Calculated properties

## bixbyite In2O3 (Ia-3), Mo on In's site next to interstitial F, charge 0, spin 1, on the In site with 6 O at a mean 2.19 Å, about C1 symmetry, nucleus: Mo with 6 O at 1.96 to 2.17 Å and 1 F at 2.07 Å, part of the defect and with the most spin
DD-PBE0 on HSE06 geometries results
remark: transition-metal guests' couplings missed their lab check; the orbital term is left out, and may be large
a_iso for molybdenum-95: 91.7 MHz
molybdenum-95 axial hyperfine coupling b (A∥ = a + 2b): -11.2 MHz

## β-SiC, Mo at the Si position (MoSi), 3C polytype, charge 0, spin 1, about Td symmetry, nucleus: Mo with 4 C at 2.03 Å, part of the defect and with the most spin
hybrid DFT (HSE06) results
remark: transition-metal guests' couplings missed their lab check; the orbital term is left out, and may be large
a_iso for molybdenum-95: 55.2 MHz
molybdenum-95 axial hyperfine coupling b (A∥ = a + 2b): 0.00 MHz